DFT results

Crystal & System & Functional & Remark & Core-level Mg 2p3/2 binding-energy shift (relative to Mg bonded to 10 C in gaseous MgCp2) [eV] & Initial-state part of the Mg 2p3/2 shift (relative to Mg bonded to 10 C in gaseous MgCp2) [eV] & Final-state (screening) part of the Mg 2p3/2 shift (relative to Mg bonded to 10 C in gaseous MgCp2) [eV] \\
\hline
(OH + H)/Si(100)-(2×1) (one pair per dimer, all OH on one side of the row) & Mg atom (bonded to 10 C, and to O of the surface) of intact adsorbed MgCp2, surface coverage 0.85 nm⁻² & r²SCAN ΔSCF on r²SCAN+rVV10 geometries & not checked against measurements & -1.26 & -0.20 & -1.06 \\